Computed values

isolated slab with 6 metal-atom layers built from bulk P21/c HfO$_{2}$ in the ($\bar{1}$11) orientation, bare, doped with 1 Zr for Hf per 44 Å² cell, dopants in the middle layers / PBEsol on r2SCAN+rVV10 geometries (remark: not checked against measurements) / solution energy (taking up monoclinic ZrO2 and giving off monoclinic HfO2) 0.001 eV per Zr / magnitude of the doping-induced change in the vacuum-level step 0.03 eV
(100) surface of Si$_{0.5}$Ge$_{0.5}$ in the 2×1 reconstruction with one Cl at each end of every dimer, etch step (*Ge)SiCl3 → *GeCl + SiCl2(g) (SiCl2 leaving; once the site has reacted with 2 Cl2), at the Si that starts bonded to Cl at 2.07, Cl at 2.07, Cl at 2.08, Cl at 2.69 and Ge at 2.55 Å, whose 2.07 Å bond breaks, whose 2.55 Å bond breaks, 1.22 nm² cell / HSE06-D3(BJ)//r2SCAN+rVV10 (remark: r2SCAN+rVV10 missed its lab check on desorption; includes the strain of a crowded layer; may include the relief of strain in an etched pit; one random arrangement of the alloy; other bonds change too) / reaction energy (products separated) 1.32 eV / desorption energy E$_{des}$ of the volatile product 0.38 eV